DFT results

compound	space group	system	theory	remark	activation energy of diffusion with equilibrium vacancies (Ru-rich) [eV]	activation energy of diffusion with equilibrium vacancies (Al-rich) [eV]
RuAl	Pm-3m	In migration by the vacancy mechanism, on Ru's site, paired with a vacancy of Ru, rich limits set by the pure elements or spontaneous vacancies, ignoring other compounds	optB86b-vdW on r2SCAN geometries	the same calculation in r2SCAN missed its lab check; an upper bound; diffusion in real samples may be far faster	3.83	2.57